{"compound": "Sb in place of one Al atom in the top plane of the Al/Rh-terminated RhAl(110) surface", "method": "r2SCAN+rVV10 on rescaled rev-vdW-DF2 geometries", "remark": "the same calculation in rev-vdW-DF2 missed its lab check on pure metals", "substitution energy of Sb for Al (Sb referenced to gas-phase SbH₃ minus 3/2 H₂, Al to solid Al) [eV]": -1.50, "E_segr from a like site at 4.3 Å depth to this site (negative if exothermic) [eV]": -3.06}